Calculated properties

[transition-state theory with Eckart tunneling on r2SCAN-D4//ωB97X-D3(BJ)] gas-phase reaction CpRu(CO)₂Et + HBr → Ru(C₂H₅)Br(CO)₂ + cyclopentadiene (remark: the same calculation in ωB97M-V missed its lab check on rates): base-10 logarithm of the limiting high-pressure rate constant k∞ in cm³ molecule⁻¹ s⁻¹ at 100 °C = -28.0, base-10 logarithm of the limiting high-pressure rate constant k∞ in cm³ molecule⁻¹ s⁻¹ at 200 °C = -25.0, base-10 logarithm of the limiting high-pressure rate constant k∞ in cm³ molecule⁻¹ s⁻¹ at 300 °C = -23.0, base-10 logarithm of the limiting high-pressure rate constant k∞ in cm³ molecule⁻¹ s⁻¹ at 400 °C = -21.6
[PBEsol on HSE06 geometries] hexagonal lanthana (space group P-3m1, No. 164), titanium substituting for lanthanum (TiLa), charge +2, spin 1/2, about Cs symmetry, nucleus: Ti with 4 O at 1.82 to 1.84 Å, part of the defect, 3.32 Å from the atom with the most spin: atomic spin population (Voronoi partitioning) = -0.005 electrons
[PBEsol] t-phase ZrO₂ (P42/nmc) with 18.8% Tb (cation-site basis) and 4.69% compensating O vacancies (O-site basis), fully relaxed Zr₂₆Tb₆O₆₁ supercell, one special quasi-random structure (remark: not checked against measurements; the tetragonal cell is distorted, and is tetragonal only on average; nearer to cubic than to tetragonal): average high-frequency dielectric constant ε∞ = 5.34
[LAK on r2SCAN geometries] amorphous Ga-Zn mixed oxide with a molar Ga-to-Zn ratio of 1:1, Zn atom (bonded to 4 O; 3.82 Å from the defect) at an O vacancy holding one H (charge -1; as H on metal; the missing O was bonded to 2 Ga and 1 Zn; nearest metals Zn at 1.7 Å, Ga at 1.7 Å, Ga at 2.1 Å, Zn at 3.4 Å and Ga at 3.5 Å) (remark: such values missed their lab check; a learned potential made the glass; metals trap two of the electrons): ⁶⁷Zn quadrupolar coupling constant C_Q = 27.2 MHz